HSE06 run on CaFePoO6 (space group P-31c) finished: calculated least direct gap = 2.00 eV, calculated band gap with spin-orbit coupling = 1.87 eV
r²SCAN run on Hf2AgC (space group Cmcm) finished: electrons per atom (filled shells, Hf 5d) = 2.9, band centre from the Fermi level (filled shells, Hf 5d) = -2.66 eV, electrons per atom (filled shells, Ag 4d) = 9.7, band centre from the Fermi level (filled shells, Ag 4d) = -5.11 eV, electrons per atom (filled shells, C 2p) = 3.3, band centre from the Fermi level (filled shells, C 2p) = -3.45 eV
r²SCAN run on CaLa2In2 (space group P4/mbm) finished: nearest neighbours (In–In) = 3.01 Å, nearest neighbours (La–In) = 3.37 Å, nearest neighbours (Ca–In) = 3.42 Å
r2SCAN+rVV10 run on C17H16O2 (space group P-1) finished: energy above hull = 162 meV/atom, cohesive energy = 5.11 eV/atom, density = 1.35 g/cm³
r²SCAN run on Zr3Ir2CuZn2Al (space group Amm2) finished: unscreened plasma energy of free electrons = 3.50 eV, least unscreened plasma energy over polarisations = 2.14 eV, lowest plasmon = 15.42 eV, sunlight absorbed by an opaque piece = 40 %, daylight through a 10 nm film = 19 %, width of hyperbolic range = 0.00 eV
r2SCAN+rVV10 run on CH3OSCl (space group P21/c) finished: energy above hull = 264 meV/atom, cohesive energy = 3.56 eV/atom, density = 1.79 g/cm³
r²SCAN run on Ba6Al5N (space group R-3c) finished: elastic constant (C11) = 49.9 GPa, elastic constant (C12) = 19.2 GPa, elastic constant (C13) = 16.2 GPa, elastic constant (C33) = 53.5 GPa, elastic constant (C44) = 18.1 GPa, elastic constant (C14) = 3.5 GPa
r²SCAN run on V2IrPt8 (space group C2/m), 193Ir Mössbauer resonance finished: isomer shift against Ir metal (Ir) = -0.82 mm/s
r²SCAN run on CuAuIn2S4 (space group Fmm2) finished: mean Bader basin volume (Cu) = 14.4 Å³, mean Bader basin volume (Au) = 25.7 Å³, mean Bader basin volume (In) = 18.6 Å³, mean Bader basin volume (S) = 26.3 Å³
r2SCAN shifted to the HSE06 gap run on K3ReTeO8 (space group R3m) finished: refractive index at 589 nm (across c) = 1.77, refractive index at 589 nm (along c) = 1.78
r2SCAN+U run on Sr2CoTiO6 (space group Fm-3m) finished: mean Bader charge (Sr) = 1.62 e, mean Bader charge (Co) = 1.73 e, mean Bader charge (Ti) = 2.34 e, mean Bader charge (O) = -1.22 e
r²SCAN run on Nb4Sn2CN (space group P-3m1) finished: colour CIELAB (L*) = 77, colour CIELAB (a*) = 2, colour CIELAB (b*) = 4, colour CIELAB (C*) = 5